First-principles data

an isolated pair of neutral F and W atoms, lowest electronic state found, relative to the separate atoms by scalar-relativistic ωB97M-V (remark: not checked against measurements; lacks spin-orbit coupling, which matters here) -> interaction energy (0.8 Å apart) 164.1 eV, interaction energy (0.9 Å apart) 95.32 eV, interaction energy (1 Å apart) 55.20 eV, interaction energy (1.1 Å apart) 31.00 eV, interaction energy (1.2 Å apart) 16.06 eV, interaction energy (1.3 Å apart) 6.892 eV
Ni23B6 (space group Fm-3m) by r²SCAN+rVV10//rev-vdW-DF2 (remark: not checked against measurements) -> harmonic free energy of formation at 200 °C -0.185 eV/atom, harmonic free energy of formation at 300 °C -0.187 eV/atom, harmonic free energy of formation at 400 °C -0.189 eV/atom
adsorbed Al(Me-amd)(C2H5)2 on Al3Sc(111) with Al/Sc termination, Me-amd: N,N'-dimethylacetamidinate by detailed balance with unit sticking on r²SCAN+rVV10//rev-vdW-DF2 (remark: the same calculation in rev-vdW-DF2 missed its lab check on binding energies) -> log10 of the desorption rate constant in s⁻¹ (200 °C) 5.9, log10 of the desorption rate constant in s⁻¹ (300 °C) 8.6, log10 of the desorption rate constant in s⁻¹ (400 °C) 10.4
the gas-phase reaction MoF5(OtBu) → MoF5 + OtBu by a collision-limit estimate on PBE0-D3(BJ) (remark: not checked against measurements) -> log10 of an upper bound on the high-pressure rate constant in s⁻¹ (200 °C) -10.3, log10 of an upper bound on the high-pressure rate constant in s⁻¹ (300 °C) -5.1, log10 of an upper bound on the high-pressure rate constant in s⁻¹ (400 °C) -1.4
gaseous ZrF4(SMe2), name: (dimethyl sulfide)tetrafluorozirconium by ωB97X-D3(BJ) -> zero-point energy 2.353 eV
one Na atom on free-standing monolayer h-BN with a four-atom hole (one N and its three neighbours) by RPBE on r²SCAN+rVV10 geometries (remark: not checked against measurements; leaving the opening costs more) -> barrier to pass through the sheet from its deepest site 0.08 eV
amorphous phase of In-Ga-Zn-O with 2:1:2 cation stoichiometry, In atom (bonded to 6 O at 2.08 to 2.45 Å), pristine structure from quench run 1 by LAK on r²SCAN geometries (remark: such values missed their lab check, which had only other elements; a learned potential made the glass) -> quadrupole coupling C_Q of ¹¹⁵In 199 MHz
ruthenium aluminide (RuAl) (space group Pm-3m), freestanding (110) thin film (t = 0.84 nm), 4-atomic-layer-thick film by r²SCAN (remark: magnetic here, unlike the bulk, perhaps spuriously; functionals differ widely on its moments) -> density of states at the Fermi level 0.756 states/(eV atom)